DFT results

Within GGA-PBE, Ge₃As₄ [P-43m] is found to have a bulk modulus of 47 GPa. A sheet of BN [Fmm2] (4 layers) was studied in rev-vdW-DF2, where its electron affinity equals 2.2 eV. Experimentally, BN (cubic, F-43m) has an electron affinity of -0.3 eV. Within GGA-PBEsol, Pt substituting for Co in NiCo2S4 [I41/amd] (1 in 8) is found to have a density of states within about 0.4 eV of the Fermi level of 0.510 states/eV per atom. TiTa2MoSi8 [Pmm2] was studied in GGA-PBE, where its lattice constant a equals 3.539 Å, its lattice constant b equals 3.569 Å, its lattice constant c equals 13.99 Å, its density equals 6.864 g/cm³, its mean distance to the nearest neighbour equals 2.516 Å and its mean distance from Ta to its 8 nearest neighbours equals 2.651 Å. Al₂Ga₄SbPAs₄ [C2] was studied in GFN1-xTB (tight binding), where its shear modulus (Hill average) equals 28.34 GPa, its Young's modulus (Hill average) equals 73.66 GPa and its highest zone-centre vibration of the computed cell equals 360.9 cm⁻¹. A neutral Sn vacancy in SnSi3 [P-6m2] (32-atom cell) was studied in r²SCAN, where its mean outward shift of the defect site's first shell of neighbours equals -0.825 Å and its largest shift of a host atom equals 2.867 Å. The (11-20) facet of ordered In₀.₅Ga₀.₅Sb [P3m1] (8.9 Å thick film) was studied in r2SCAN+D3(BJ), where its theoretical band gap equals 1.1 eV. In the lab, bulk In0.5Ga0.5Sb (alloy, F-43m) shows a band gap of 0.34 eV. Within GGA-PBE, the (11-20) facet of ordered Ga₀.₂Al₀.₈P [R3m] (5.8 Å thick film) is found to have a mean distance to the nearest neighbour of 2.354 Å, a distance between the film's outermost nuclei of 4.311 Å and a shortest distance between two atoms of 2.331 Å. Within HSE06@PBE, MoNa₂O₄ [Fd-3m] is found to have a theoretical band gap of 6.3 eV. Experimentally, MoNa2O4 (Fd-3m) has an optical gap of 4.57 eV (absorption edge from [F(R)hv]^2 plot, UV-Vis diffuse reflectance). Within GGA-PBE, Bi₄AsTe₄I [C2/m] is found to have a formation energy of -0.2 eV per atom. The Zn_Be⁰ defect in Zn₃BeS₃Se [R3m] (32 atoms/cell) was studied in GGA-PBEsol, where its mean outward shift of the defect site's first shell of neighbours equals 0.134 Å and its largest shift of a host atom equals 0.158 Å. The (001) surface of KAgSiO3 [C2/c] (5.0 Å film) was studied in r²SCAN, where its surface energy equals 0.1 J/m². Within PBE+D3(BJ), ZrTi2SnTe8 [P2/m] is found to have a lattice constant a of 6.378 Å, a lattice constant b of 7.801 Å and a lattice constant c of 6.774 Å. Within GGA-PBE, In₂S₂Se [C2] (remark: without LO-TO splitting) is found to have a highest zone-center phonon frequency of 303 cm⁻¹. Within rigid-ion Morse (force field), the (100) surface of Mg4ZnO5 [C2/m] (8.6 Å film) is found to have a surface energy of 2.9 J/m². The (110) facet of ordered Nb₀.₅Ta₀.₅C [P4/mmm] (8.9 Å thick film) was studied in GGA-PBEsol, where its theoretical band gap equals 0.0 eV.